amorphous indium-zinc oxide (5:1 In:Zn), O atom (bonded to 1 In and 3 Zn; 2.78 Å from the defect) at interstitial H (charge +1; as a hydroxyl; nearest metals In at 2.7 Å, Zn at 2.7 Å, In at 2.8 Å, In at 2.9 Å and In at 3.2 Å) by LAK on r2SCAN geometries (remark: such values missed their lab check; a learned potential made the glass; includes a lasting rearrangement of the glass) → ¹⁷O quadrupole coupling constant (C_Q) 2.96 MHz